Calculated properties

DFT (LDA) gives SnSSe (Imma) a computed direct band gap of 0.299 eV.
HSE06@PBE predicts that ordered CdSe₀.₅Te₀.₅ (P3m1) has a computed direct band gap of 0.876 eV.